Calculated properties

Ta<sub>5</sub>VMo<sub>4</sub> (P4/mmm), (110)-oriented surface, film thickness 4.5 Å | r2SCAN meta-GGA | average distance from each atom to its closest neighbor 2.600 Å | slab thickness between the outermost nuclei 2.164 Å | shortest interatomic contact 2.512 Å
triclinic La<sub>2</sub>W<sub>2</sub>O<sub>9</sub>, yttrium at the lanthanum position (Y<sub>La</sub>) (site 1 of 2), 1 of 4 replaced | HSE06 hybrid DFT | computed largest eigenvalue gap in the neighborhood of the Fermi level 4.446 eV | computed HOMO-LUMO gap 4.446 eV
ordered Mn<sub>2</sub>Ga<sub>0.5</sub>Al<sub>0.5</sub> (Cmmm), (100)-oriented surface, film thickness 5.8 Å | r2SCAN meta-GGA (remark: doubtful) | DOS spin polarization near E<sub>F</sub> -30.33 %
Hf<sub>3</sub>MoFe<sub>8</sub> (Cm), neutral hafnium vacancy defect (Vac<sub>Hf</sub>) (next to 12 Fe, 1 Hf and 3 Mo), 36-atom simulation cell | DFT (PBEsol) | average nearest-neighbor outward relaxation at the defect site -0.074 Å | maximum change in position of a host atom 0.265 Å
Co<sub>8</sub>Au (I4/mmm) | MACE-MPA-0 (machine-learned potential) (remark: without LO-TO splitting) | top zone-centre optical mode 226 cm-1
ordered Mg<sub>0.25</sub>Zn<sub>0.75</sub>O, (100)-oriented film, with a thickness of about 11 Å | DFT (PBEsol) | ionization potential (IP) 4.87 eV
CdHg2STe2 (Cm), Li substituting for Cd, 1 in 6 | MACE-MPA-0 (machine-learned potential) | energy of substitution -0.82 eV
MgYPd<sub>5</sub>As<sub>2</sub> (P4/mmm) | DFT (PBEsol) | single-crystal elastic constant C33 178.9 GPa | single-crystal elastic constant C44 28.86 GPa | highest phonon frequency at q = 0 for the cell used in the calculation 280.9 cm-1 | VRH Poisson's ratio 0.390 | longitudinal acoustic velocity (polycrystalline average) 4.464 km/s | speed of sound (shear waves, polycrystal) 1.895 km/s
Ca3N2 (P-3m1), (10-11) surface, 8.9 Å film | HSE06 hybrid DFT | average distance from each atom to its closest neighbor 2.374 Å | slab thickness between the outermost nuclei 8.000 Å | shortest interatomic contact 2.286 Å
Zr<sub>6</sub>Ru<sub>5</sub>Pd (C2/m), hafnium at the zirconium position (Hf<sub>Zr</sub>) (14-fold site), 1 of 12 replaced | DFT (PBEsol) | unit cell dimension a 7.925 Å | lattice parameter b 13.77 Å | unit cell dimension c 4.591 Å | mean dopant–neighbour distance over the 14 closest atoms 2.991 Å | ΔV<sub>atom</sub>/V<sub>atom</sub> -0.174 %
Pd<sub>8</sub>SnAs<sub>2</sub> (P-1), gold at the palladium position (Au<sub>Pd</sub>) (13-fold site), 1 of 24 replaced | r2SCAN meta-GGA | unit cell dimension a 4.806 Å | lattice parameter b 5.743 Å | unit cell dimension c 7.290 Å | mean dopant–neighbour distance over the 13 closest atoms 2.926 Å | ΔV<sub>atom</sub>/V<sub>atom</sub> 0.602 %
HfS<sub>2</sub>Cl<sub>2</sub> (C2/m) | B1WC | threshold energy for strong absorption (10 per micrometer) 4.401 eV | reflectance at 589 nm 15.45 % | refractive index at a wavelength of 589 nm 2.295 | imaginary refractive index (589 nm) 0.000 | refractive index at a wavelength of 193 nm 2.770 | imaginary refractive index (193 nm) 1.303